First-principles data

| Crystal | Case | Theory | Remark | Log10 of the uptake rate on W(110) over that on Si3N4 (250 °C) | Log10 of the uptake rate on W(110) over that on Si3N4 (400 °C) | Log10 of the uptake rate on W(110) over that on Si3N4 (550 °C) |
|---|---|---|---|---|---|---|
| W(110) (bare) against a-Si3N4 terminated by NH2 at 4.3 per nm² and NH at 4.3 per nm² | initial uptake of MoF6 with no inhibitor, precursor at 10 Pa | transition-state theory on rev-vdW-DF2//r²SCAN+rVV10 (no better than guessing on published processes) | this method missed its lab check on sticking probabilities; first steps on ideal surfaces, not a film's selectivity; one patch of a glass that a learned potential made; the slab has a lower form; this approach missed its lab check on selectivity; uptake on W(110) may be too high | 2.2 | 2.9 | 3.3 |